1. RbBaVF6 [P3m1]: r²SCAN+U magnetisation μ_0M 0.17 T